Computed values

PBEsol predicts that Ni₈SnAs₂ (#2) has a density of states within about 0.4 eV of the Fermi energy of 0.733 states/eV per atom.

MACE-MPA-0 (machine-learned potential) predicts that SrPb₂Te₃ (#164) has a V/N of 36 Å³ per atom.

PBEsol gives the (010) face of Rh₆CuAl₅ (#65) (6.3 Å film) a work function of 4.9 eV.

HSE12s predicts that the (010) surface of GaAl2As2Sb (Imm2) (6.2 Å film) has an ionization potential (IP) of 5.1 eV.

HSE12s predicts that Mg₃ZnN (#221) has a V/N of 16 Å³ per atom.

HISS gives NbMn₄In (#216) a density of states within about 0.4 eV of the Fermi energy of 0.100 states/eV per atom, a spin polarization near the Fermi level of 49.26 % and a maximum atom-resolved spin moment of 4.162 μ_B.

PBEsol predicts that La2Ni2Sn (P2/m) has a density of states within about 0.4 eV of the Fermi energy of 0.745 states/eV per atom.

optB88-vdW gives lead incorporated on the tin sublattice (next to 6 S) in NbSnS₃Se (#156) (1 in 6) a density of states within about 0.4 eV of the Fermi energy of 0.381 states/eV per atom.